VMnFeCo [F$\bar{4}$3m], neutral Fe-site vacancy ($\mathrm{v_{Fe}}$), relative to the pure elements, supercell of 32 atoms / PET-OMat-S (machine-learned potential) / formation energy: 2.26 eV
InSb$_2$Se [P$\bar{1}$], (0 1 0) surface, 13.9 Å thin film / PET-OMat-S (machine-learned potential) / surface energy: 0.02 J/m²
Nb2C [Pnma], V substituting for Nb (site 2 of 2), 1 in 16 / r2SCAN+SOC (remark: doubtful: it includes the strain energy of another functional's geometry) / substitution energy: 0.38 eV
AuCu$_4$ [Immm], (0 1 0) surface, 5.3 Å thin film / HSE06 (remark: doubtful: it includes the strain energy of another functional's geometry) / surface energy: 1.29 J/m² [experimental value: Cu0.8Au0.2 (alloy): mean surface energy 1.16 J/m² (1123 K)]
W3MoS3Te5 [P1], neutral Te vacancy (site 1 of 5), 24-atom cell, from the pure elements / rVV10 / formation energy: 2.19 eV
B2 PdCu, Mg-for-Pd substitution ($\mathrm{Mg_{Pd}}$), Mg doping level: 12.5% / GGA-PBEsol / density of states within about 0.4 eV of the Fermi level: 0.399 states/eV per atom
Ta7Si [I4/mmm] / PET-OMat-S (machine-learned potential) / volume: 17.7 Å³ per atom
MoFeIr$_6$ [P4/mmm], Nb-for-Mo substitution ($\mathrm{Nb_{Mo}}$), on 1 of 4 sublattice sites / r²SCAN (remark: not the ground state) / substitution energy: -1.21 eV
NbPt2 [Immm], Bi substituting for Nb, 1 in 9 / r2SCAN+SOC / density of states within about 0.4 eV of the Fermi level: 0.581 states/eV per atom
SrIrSi [P4/nmm], (100) surface, 12.2 Å film / HSE06 / density of states within about 0.2 eV of the Fermi level: 0.543 states/eV per atom
PdAu$_3$Cu$_2$In$_3$ [P$\bar{6}$2m], neutral Cu interstitial ($\mathrm{Cu_{i}}$), relative to the pure elements, supercell of 27 atoms / PET-OMat-S (machine-learned potential) / formation energy: 0.39 eV
Sc$_2$Zr$_3$Zn$_2$ [R3m], (11$\bar{2}$0) surface, 7.2 Å thin film / HSE03 / density of states within about 0.2 eV of the Fermi level: 1.053 states/eV per atom
HgZn$_4$Te$_5$ [Imm2] / MACE-MPA-0+D3(BJ) (machine-learned potential) / formation energy: -0.32 eV per atom
CoPt2Ni [R-3m] / HISS / density of states within about 0.2 eV of the Fermi level: 0.274 states/eV per atom / spin polarisation near the Fermi level: -7.77 % / largest spin moment on one atom: 2.197 μB
4H-SnS$_2$ [P6$_3$mc], Au-for-Sn substitution ($\mathrm{Au_{Sn}}$), on 1 of 18 sublattice sites / HISS / calculated gap between filled and empty levels: 1.403 eV / net spin moment of the cell: 1 μB / largest spin moment on one atom: 0.283 μB
Nb$_4$CrN$_5$ [I4/m], (1 0 0) surface, 10.3 Å thin film / HSE06 / net magnetic moment: 0.35 μB per atom
Co$_3$NiAs$_3$S$_5$ [R3], Cu-for-Co substitution ($\mathrm{Cu_{Co}}$), on 1 of 6 sublattice sites / LDA (remark: doubtful: it includes the strain energy of another functional's geometry) / substitution energy: 1.49 eV
TiTaIr$_2$ [P4/mmm] / LDA / density of states within about 0.2 eV of the Fermi level: 0.582 states/eV per atom / mean Fermi velocity: 4.076 10⁵ m/s
Mn$_4$ZnGaC$_2$ [P$\bar{6}$m2], (11$\bar{2}$0) surface, 5.7 Å thin film / HSE06 / density of states within about 0.2 eV of the Fermi level: 0.265 states/eV per atom / spin polarisation near the Fermi level: -13.36 % / largest spin moment on one atom: 3.304 μB
TlI$_3$ [Pnma], (0 0 1) surface, 9.6 Å thin film / optPBE-vdW (remark: doubtful: it includes the strain energy of another functional's geometry) / surface energy: 0.18 J/m²
La$_2$LuScO$_6$ [P3m1] / SevenNet-l3i5+D3(BJ) (machine-learned potential) (remark: without LO-TO splitting) / highest zone-center phonon frequency: 602 cm⁻¹
MnNi$_3$ [R$\bar{3}$m], (0001) surface, 16.2 Å thin film / HSE06 / density of states within about 0.2 eV of the Fermi level: 0.315 states/eV per atom / spin polarisation near the Fermi level: -45.07 % / largest spin moment on one atom: 4.101 μB
Sr2Rh3Sn [R-3m], Na substituting for Sr, 1 in 8 / GGA-PBEsol / density of states within about 0.4 eV of the Fermi level: 0.698 states/eV per atom
BaTa$_2$As$_2$O$_{11}$ [R$\bar{3}$m], Ge-for-As substitution ($\mathrm{Ge_{As}}$), Ge doping level: 12.5% / GGA-PBEsol / net spin moment of the cell: 1 μB
LaCuS$_2$ [P3m1], (11$\bar{2}$0) surface, 12.1 Å thin film / HSE12 / calculated band gap: 2.81 eV
SrHf$_3$As$_4$ [P6$_3$/mmc], neutral As-site vacancy ($\mathrm{V_{As}}$) (next to 6 Hf), relative to the pure elements, supercell of 48 atoms / SevenNet-0 (machine-learned potential) / formation energy: 2.93 eV
rhombohedral BiAlO$_3$ [R3c], Ti-for-Bi substitution ($\mathrm{Ti_{Bi}}$), on 1 of 8 sublattice sites / r²SCAN / lattice constant a: 5.341 Å / lattice constant c: 13.29 Å / mean distance from the doped site to its 6 nearest neighbours: 2.179 Å / change in volume per atom: -1.685 %
La$_7$Zr [Fm$\bar{3}$m], Lu-for-La substitution ($\mathrm{Lu_{La}}$) (next to 12 La), on 1 of 28 sublattice sites / r²SCAN / density of states within about 0.4 eV of the Fermi level: 1.468 states/eV per atom
Nb$_2$IrCo$_3$ [P6$_3$/mmc], (10$\bar{1}$0) surface, 12.3 Å thin film / HSE12s (remark: doubtful: it includes the strain energy of another functional's geometry) / surface energy: 2.75 J/m²
Cs$_2$CuAuCl$_2$Br$_4$ [I4/mmm], neutral Br-site vacancy ($\mathrm{V_{Br}}$), relative to the pure elements, supercell of 30 atoms / GGA-PBEsol / formation energy: 1.37 eV
Cl1 N3 Pb1 [P21/m, #11] / r²SCAN / lattice constant a: 5.416 Å / lattice constant b: 4.247 Å / lattice constant c: 7.602 Å
SnAs [I4mm], neutral As on the Sn site ($\mathrm{As_{Sn}}$), simulation box of 32 atoms / r²SCAN / mean outward shift of the defect site's first shell of neighbours: -0.069 Å / largest shift of a host atom: 0.204 Å